Calculated properties

With r2SCAN+rVV10, we obtain for monolayer WSe2 on NiAl(110) a rigid work of separation of 0.595 J/m2, a sheet-to-surface distance of 2.573 Å, a contact work function of 4.893 eV and a VL shift on addition of the two-dimensional layer of -0.678 eV.

With r2SCAN+rVV10, we obtain for the NiAl (110)/1L WS2 contact a rigid work of separation of 0.608 J/m2, a sheet-to-surface distance of 2.507 Å, a contact work function of 4.814 eV and a VL shift on addition of the two-dimensional layer of -0.238 eV.

Calculations on the Ru (11-20)/1L GaSe contact with r2SCAN+rVV10 (remark: the sheet didn't stay whole) yield a rigid work of separation of 1.599 J/m2, a sheet-to-surface distance of 2.164 Å, a contact work function of 4.462 eV and a VL shift on addition of the two-dimensional layer of -0.145 eV.

With r2SCAN+rVV10, we obtain for the TaC (100)/1L ZrS2 contact a rigid work of separation of 1.258 J/m2, a sheet-to-surface distance of 2.672 Å, a contact work function of 3.644 eV and a VL shift on addition of the two-dimensional layer of 1.557 eV.

With r2SCAN+rVV10, we obtain for the Al (111)/1L WSSe (Se side down) contact a rigid work of separation of 0.366 J/m2, a sheet-to-surface distance of 3.46 Å, a contact work function of 4.182 eV and a VL shift on addition of the two-dimensional layer of 0.714 eV.

Calculations on monolayer GaTe on Rh(111) with r2SCAN+rVV10 yield a rigid work of separation of 1.465 J/m2, a sheet-to-surface distance of 2.357 Å, a contact work function of 5.266 eV and a VL shift on addition of the two-dimensional layer of -0.871 eV.

With r2SCAN+rVV10, we obtain for monolayer GaTe on ZrSiSe a rigid work of separation of 0.280 J/m2, a sheet-to-surface distance of 3.395 Å, a contact work function of 4.915 eV and a VL shift on addition of the two-dimensional layer of -0.064 eV.

Calculations on monolayer WS2 on Bi(01-12) with r2SCAN+rVV10 yield a rigid work of separation of 0.339 J/m2, a contact work function of 4.201 eV and a VL shift on addition of the two-dimensional layer of 0.173 eV.

Calculations on the W (111)/1L Sb2Te3 contact with r2SCAN+rVV10 (remark: the sheet didn't stay whole) yield a rigid work of separation of 4.137 J/m2, a sheet-to-surface distance of 1.687 Å, a contact work function of 4.221 eV and a VL shift on addition of the two-dimensional layer of 0.384 eV.

With r2SCAN+rVV10, we obtain for the ZrC (100)/1L HfSe2 contact a rigid work of separation of 0.733 J/m2, a sheet-to-surface distance of 2.993 Å, a contact work function of 3.979 eV and a VL shift on addition of the two-dimensional layer of 0.859 eV.